Calculated properties

We ran rev-vdW-DF2 on HfPtTe4 (C2/m) and found that its formation energy per atom is -0.47 eV per atom.

When F6FeRb (R-3m) is calculated with MS-B86bl, the formation energy per atom is -2.04 eV per atom.

We ran DFT (PBEsol) on Cu2Ge2U (I4/mmm) and found that its formation energy per atom is -0.16 eV per atom.

We ran DFT (PBEsol) on B2Ni3Sc (P6/mmm) and found that its formation energy per atom is -0.54 eV per atom.